[HSE06-D3(BJ)//r²SCAN+rVV10] (101) face of α-cristobalite (SiO₂) bearing 4.9 single silanols (≡Si–OH) per square nanometre, reaction O-GeCl3* + H2O → O-GeCl2(OH)* + HCl (co-reactant's ligand exchange; following O-H* + GeCl4 → O-GeCl3* + HCl; the grafted Ge is bonded to one O of the surface), in-plane supercell area of 1.63 nm² (remark: not checked against measurements): initial-state adsorption energy ΔE_ads (negative if energetically favourable) = -0.73 eV, reaction energy from separated reactants to separated products = 0.11 eV, pre-desorption reaction energy E_rxn (vs. separated reactants) = -0.37 eV, ΔE_des (gaseous product) = 0.48 eV
[r²SCAN+rVV10] Si(110):H (1 H per top Si), etch step (*Si)(*SiH)2Si• + CF3I(g) → (*Si)(*SiH)2SiI + CF3(g) (the dangling bond taking I from CF3I), simulation cell of 1.25 nm² (remark: not checked against measurements): binding energy of the reactant to the surface (negative if bound) = -0.27 eV, reaction energy from separated reactants to separated products = -0.60 eV, energy change on forming the adsorbed products from the separated reactants = -0.76 eV, E_des of the gaseous product = 0.16 eV